Computed values

- VAl3 (I4/mmm), on the lattice of TaAl3: DFT-PBE density of states within about 0.2 eV of the Fermi level 0.235 states/eV per atom, mean Fermi velocity 2.017 10⁵ m/s
- B20 AlPt (P213, No. 198): LDA (VWN) density of states within about 0.2 eV of the Fermi level 0.168 states/eV per atom